First-principles data

- ZrAl3 (C2/m), Ta substituting for Zr, 1 in 8: r2SCAN substitution energy E_sub 1.03 eV
- MgZnO2 (P3m1, No. 156), Cu_Zn center (site 1 of 2), 1 out of 8: PET-OMat-S (machine-learned potential) substitution energy E_sub 2.52 eV
- Sn2S3Se (P3m1, No. 156), Ga_Sn center (site 4 of 4), 1 out of 12: SevenNet-0+D3(BJ) (machine-learned potential) substitution energy E_sub 0.31 eV
- NbP (I4_1md, No. 109), W_Nb center, 1 out of 18: PET-MAD-S 1.6+D3(BJ) (machine-learned potential) substitution energy E_sub 1.48 eV
- Ge3Si13 (Cm, No. 8), P_Si center (site 6 of 13), 1 out of 26: PBE substitution energy E_sub 0.23 eV
- Ge2Si (P3m1, No. 156), Ga_Si center (site 3 of 4), 1 out of 12: LDA (remark: doubtful: it includes the strain energy of another functional's geometry) substitution energy E_sub 0.00 eV
- HfZr2Ti2N5 (Cm), B substituting for N (next to 1 Hf, 1 Ti and 4 Zr), 1 in 15: PBEsol substitution energy E_sub 2.84 eV
- NbMoSe3Te (P3m1, No. 156), Sc_Nb center, 1 out of 4: PBEsol (remark: doubtful: it includes the strain energy of another functional's geometry) substitution energy E_sub -0.74 eV
- InGaTe2 (R-3m, No. 166), Sn_Ga center, 1 out of 7: r2SCAN substitution energy E_sub 0.07 eV
- BaAl4 (I4/mmm, No. 139), Rb_Ba center, 1 out of 5: PBEsol substitution energy E_sub 1.76 eV
- Au4PbBi (I-4m2), In substituting for Bi, under -0.8% of biaxial strain in the (001) plane, 1 in 4: PET-OMat-S (machine-learned potential) substitution energy E_sub -0.08 eV
- HfZrO4 (P-4m2, No. 115), Bi_Zr center, 1 out of 4: SevenNet-0 (machine-learned potential) substitution energy E_sub 7.21 eV
- W2MoGeSi5 (P1, No. 1), Al_Ge center, 1 out of 4: PBEsol substitution energy E_sub -0.50 eV
- In2PAs (P-4m2, No. 115), Si_As center, 1 out of 8: PW91 (remark: doubtful: it includes the strain energy of another functional's geometry) substitution energy E_sub 1.57 eV
- NiAl (R-3m, No. 166), Cu_Ni center, +1.6% equibiaxial strain in (0001) ∥ cubic {111}, replacing 1 in every 16: PBE substitution energy E_sub 0.56 eV
- InBTeF4 (F-43m, No. 216), Sb_Te center, 1 out of 4: revPBE (remark: doubtful: it includes the strain energy of another functional's geometry) substitution energy E_sub 0.59 eV
- GaAl2N3 (Cm, No. 8), Si_Al center (site 2 of 4), 1 out of 8: PBEsol (remark: doubtful: it includes the strain energy of another functional's geometry) substitution energy E_sub 2.63 eV
- TaSiC2 (P3m1, No. 156), As_C center (site 4 of 6), 1 out of 18: PBE substitution energy E_sub 0.32 eV
- metacinnabar (HgS), Al_Hg center, 1 out of 16: LDA (remark: doubtful) substitution energy E_sub -1.61 eV
- HfTiN (Cmmm), Na substituting for Hf, 1 in 8: WC (remark: doubtful: it includes the strain energy of another functional's geometry) substitution energy E_sub 3.29 eV
- Ta2SiGe (Imm2, No. 44), Bi_Si center, 1 out of 8: r2SCAN substitution energy E_sub 2.71 eV
- Ca3VCAs2 (P-6m2), Sb substituting for V, 1 in 4: PBE (remark: doubtful: it includes the strain energy of another functional's geometry) substitution energy E_sub -1.12 eV
- galena (PbS), P_S center, 1 out of 16: PET-OMat-S (machine-learned potential) substitution energy E_sub 1.62 eV
- 4H-ZnS (P6_3mc, No. 186), In_Zn center (site 1 of 2), 1 out of 16: r2SCAN+rVV10 (remark: doubtful: it includes the strain energy of another functional's geometry) substitution energy E_sub 2.17 eV
- Sr3Sc2Cu2O5S2 (I4/mmm, No. 139), As_S center, 1 out of 4: SevenNet-0 (machine-learned potential) substitution energy E_sub 1.11 eV
- CsBr (I4/mmm), Se substituting for Br, under -1.5% of biaxial strain in the (001) plane, 1 in 16: PBE substitution energy E_sub 2.97 eV
- Na4HgP2 (R-3m, No. 166), Sn_P center, 1 out of 8: WC (remark: doubtful: it includes the strain energy of another functional's geometry) substitution energy E_sub 1.38 eV
- NiSb2 (Pnnm, No. 58), Bi_Sb center, 1 out of 16: PET-OMAD-S (machine-learned potential) substitution energy E_sub 0.31 eV
- Be2Ir4GaAl (R-3m), Si substituting for Al, 1 in 4: LDA (remark: doubtful: it includes the strain energy of another functional's geometry) substitution energy E_sub -0.31 eV
- Ga3P2As (P3m1), S substituting for P (site 2 of 2), 1 in 8: PBE substitution energy E_sub 0.40 eV
- Al2PAs (R3m, No. 160), S_P center, 1 out of 7: MS2 (remark: doubtful: it includes the strain energy of another functional's geometry) substitution energy E_sub 0.60 eV
- anti-NiAs-type NbN, Ta_Nb center, 1 out of 18: PET-OMat-S (machine-learned potential) substitution energy E_sub -0.11 eV